ωB97M-V//r2SCAN+rVV10 run on methylated a-SiO2 slab modeling SiOCH, bearing 2.8 Si-CH3 groups and 1.4 OH groups per nm², reaction O-[C4H12NSi]* + Ru(EtCp)2 → O-Ru(EtCp)* + [C4H12NSi]EtCp (Ru(EtCp)2 = bis(ethylcyclopentadienyl)ruthenium) at a full inhibitor layer of bis(dimethylamino)dimethylsilane (bound by SiMe2(NMe2)2 + H* → SiC4H12N* + C2H7N; 0.7 per nm²), 1.45 nm² cell (remark: not checked against measurements; one patch of a glass that a learned potential made; the slab may have a lower form) finished: reaction energy with the products still adsorbed, referenced to the separated reactants = 3.29 eV, energy of the separated products relative to the separated reactants = 3.76 eV